Simulation summary

We ran HSE06+D3(BJ) on P3AsS6 (space group P21/m, #11) (lattice fixed to that of Sb3AsS6) and found that its calculated energy band gap is 0.49 eV. We ran HSE06 on BeHgZn3Se5 (space group C2) (Imm2 order with 20% unlike pairs) and found that its cell length a is 5.632 angstrom, its unit-cell edge length b is 28.91 angstrom, its c is 3.979 angstrom, its volumetric mass density is 5.801 g/cc and its mean nearest-neighbor separation is 2.428 angstrom. We ran HSE12 on Pd2AuAgSn4 (space group P-3m1, #164) (+1% strain applied along the [0001] axis) (remark: doubtful) and found that its energy difference ΔE with respect to the unstrained lattice is 0.773 meV per atom. We ran PET-OMat-S (machine-learned potential) on P2S2Se (space group Immm, #71) and found that its mean atomic volume is 19.0 A^3/atom. We ran HISS on Sc2CoGa (space group P4/mmm) and found that its density of electronic states g(E) within roughly 0.2 eV on either side of the Fermi level is 0.298 states/eV per atom, its electron spin polarization in an energy window around EF is -1.16 % and its largest single-site spin moment (m_max) is 1.736 μ_B. When Ca3ZnO4 (space group Amm2, #38) is calculated with GW (G₀W₀@r2SCAN), the calculated energy band gap is 4.10 eV. When skippenite (Bi2Se2Te) (space group R-3m) (+1.5% biaxial strain in the (11-20) plane) is calculated with GFN1-xTB (tight binding), the energy difference ΔE with respect to the unstrained lattice is 2.101 meV per atom and the average of the two in-plane principal stresses (tension taken as positive) is 0.775 GPa. When Ru3CuAl6 (space group P3m1, #156) is calculated with rMS-RPBEl, the density of electronic states g(E) within roughly 0.2 eV on either side of the Fermi level is 0.480 states/eV per atom. When CoPtNiSi3 (space group Pmm2, #25) (-3.6% [100] uniaxial strain, lateral dimensions fixed) is calculated with r2SCAN, the density of electronic states g(E) within roughly 0.2 eV on either side of the Fermi level is 0.503 states/eV per atom, the energy difference ΔE with respect to the unstrained lattice is 12.10 meV per atom and the stress along the uniaxial loading direction (positive for tension) is -7.975 GPa. When Sr6Pt2Au (space group P-31m, #162) is calculated with BLYP, the ΔEf is -0.90 eV per atom. When GaSc2B2P4N (space group Imm2, #44) is calculated with PBEsol, the mean atomic volume is 15.7 A^3/atom. We ran LDA on C8H5ClN4 (space group P-1, #2) (under an applied pressure of 4.5 GPa) and found that its calculated energy band gap is 2.13 eV. We ran WC on Rh3Au (space group Pm-3m, #221) (lattice fixed to that of Pt3Au) and found that its density of electronic states g(E) within roughly 0.2 eV on either side of the Fermi level is 2.217 states/eV per atom and its Fermi-surface average of vF is 2.597 10⁵ m/s. When Ge3Sn6C (space group R3m, #160) is calculated with PET-OMAD-S (machine-learned potential), the Hill shear modulus is 20.80 GPa, the Hill-averaged Young's modulus is 55.21 GPa, the elastic modulus C11 is 80.05 GPa, the elastic modulus C12 is 37.10 GPa, the elastic modulus C13 is 36.31 GPa and the elastic modulus C33 is 101.9 GPa. When Hf2OsIn (space group P4/mmm, #123) is calculated with SG4, the calculated energy band gap is 0.00 eV. When PbIn2SnO6 (space group R-3, #148) is calculated with HSE06, the calculated energy band gap is 3.02 eV.